How well do first-principles methods describe G-phase Sc6Ni16Ge7?

Lattice constant a: measured: 11.663 Å (Mg6Cu16Si7 type); 11.6 Å (Mg6Cu16Si7 type) | calculated: DFT (PBE) 11.63 Å